DFT results

optB88-vdW run on zirconium titanium boride ZrTi3B2 [Cm, no. 8] finished: formation energy = -0.49 eV/atom
DFT (r2SCAN) run on In2AsPS6 [Imm2] finished: formation energy = -0.23 eV/atom
SOGGA11 run on high-temperature hexagonal barium aluminum oxide finished: formation energy = -2.74 eV/atom; vs experiment: BaAl2O4 (hexagonal, P63): formation enthalpy = -2324.2 kJ/mol (298 K)
DFT-PBEsol run on Pt7Zn2 [P-31m] finished: formation energy = -0.28 eV/atom
r2SCAN+D3(BJ) run on TaTi2SnS8 [P2/m] finished: formation energy = -1.20 eV/atom
PET-MAD-S 1.6 (machine-learned potential) run on Hf3Ti2In3 [P63/mcm] finished: formation energy = -0.24 eV/atom
mBEEF run on WSnS3Se [Imm2, no. 44] (remark: doubtful: it includes the strain energy of another functional's geometry) finished: formation energy = -0.37 eV/atom
SG4 run on CaMgIn intermetallic [P-62m, no. 189] (remark: doubtful: it includes the strain energy of another functional's geometry) finished: formation energy = -0.34 eV/atom
DFT (r2SCAN) run on CsK3Sc2In2O8 [C2/m, no. 12] finished: formation energy = -2.36 eV/atom
hybrid DFT (HSE06) run on ThPtIn intermetallic [P-62m, no. 189] (remark: doubtful: it includes the strain energy of another functional's geometry) finished: formation energy = -1.15 eV/atom
hybrid DFT (HSE06) run on CuAuAg7 [P312] finished: formation energy = 0.00 eV/atom
DFT-PBEsol run on Ti3Ni13 [P-6m2] finished: formation energy = -0.35 eV/atom
hybrid DFT (HSE06) run on MnAuAg intermetallic [I4mm, no. 107] (remark: doubtful: it includes the strain energy of another functional's geometry) finished: formation energy = -0.21 eV/atom
DFT (r2SCAN) run on Co3IrSb4P4 [P1, no. 1] finished: formation energy = -0.40 eV/atom
SevenNet-l3i5 (machine-learned potential) run on Sc8Pd4AgHgIn2 [P2/m, no. 10] finished: formation energy = -0.61 eV/atom
DFT (LDA) run on cesium cadmium mercury telluride Cs4CdHgTe4 [I222, no. 23] (remark: doubtful: it includes the strain energy of another functional's geometry) finished: formation energy = -0.85 eV/atom
DFT-PBEsol run on RbNpCuS3 [Cmcm] finished: formation energy = -1.14 eV/atom
r2SCAN+rVV10 run on cobalt phosphosulphide [P21/c, no. 14] finished: formation energy = -0.69 eV/atom
DFT (r2SCAN) run on In4PAsSb2 [P3m1, no. 156] finished: formation energy = -0.26 eV/atom
mBEEF run on Ta5Mn intermetallic [Cmmm, no. 65] (remark: doubtful: it includes the strain energy of another functional's geometry) finished: formation energy = 0.04 eV/atom
SCAN+rVV10 run on Co7Pd4Ni5 intermetallic [Pmm2, no. 25] (remark: doubtful: it includes the strain energy of another functional's geometry) finished: formation energy = 0.05 eV/atom
MS-PBEl run on Sr2CuS2O [Immm] (remark: doubtful: it includes the strain energy of another functional's geometry) finished: formation energy = -1.59 eV/atom
rMS-RPBEl run on PdFeOTe [P4/nmm, no. 129] (remark: doubtful: it includes the strain energy of another functional's geometry) finished: formation energy = -0.47 eV/atom
SevenNet-0 (machine-learned potential) run on Cd8S2O3SeTe2 [Pmm2, no. 25] (remark: doubtful: it relaxed to a cell whose proportions differ from the given one's by over 8%) finished: formation energy = -0.66 eV/atom